We ran transition-state theory on rev-vdW-DF2//r2SCAN+rVV10 on H2 adsorbed on amorphous SiO2 with 4.1 OH per nm², carrying the product of Ru(chd)(CO)3 → Ru(chd)(CO)2* + CO (1.45 nm² cell) (remark: not checked against measurements; one patch of a glass that a learned potential made; the precursor's own reaction is doubtful; the slab has a lower form) and found that its log10 of the rate constant of molecular desorption in s⁻¹ (250 °C) is 12.9, its log10 of the rate constant of molecular desorption in s⁻¹ (350 °C) is 12.8 and its log10 of the rate constant of molecular desorption in s⁻¹ (450 °C) is 12.6.

When an In atom (with a share of the trapped electrons; neighbours O at 2.20, 2.26, 2.30 and 2.33 Å; nearest metal Zn at 2.67 Å; 1.78 Å from the defect) at an O vacancy holding one H (charge -1; as H on metal; the missing O was bonded to 1 In, 1 Ga and 1 Zn; nearest metals In at 1.8 Å, Zn at 1.9 Å, Ga at 2.1 Å, In at 2.7 Å and In at 3.5 Å) in glassy InGaZnO4 is calculated with HSE06 on r2SCAN geometries (remark: such values missed their lab check, which had only other elements; a learned potential made the glass; it may ionize in a larger cell; metals trap two of the electrons, and in HSE06 such forms are almost never as stable as charge +1), the quadrupole coupling C_Q of ¹¹⁵In is -306 MHz and the field-gradient asymmetry η is 0.29.